Calculated properties

[PBEsol] NiCu₂Zn₃ (space group No. 123) (remark: without LO-TO splitting): highest Γ-point phonon frequency = 248 cm⁻¹
[MACE-MPA-0 (machine-learned potential)] Sc₂Hf₂Zr (space group No. 166) (remark: without LO-TO splitting): highest Γ-point phonon frequency = 123 cm⁻¹
[SevenNet-0 (machine-learned potential)] ZrAuIn (space group No. 194) (remark: without LO-TO splitting): highest Γ-point phonon frequency = 136 cm⁻¹
[PET-OMat-S (machine-learned potential)] ScNiCu (space group No. 63) (remark: without LO-TO splitting): highest Γ-point phonon frequency = 248 cm⁻¹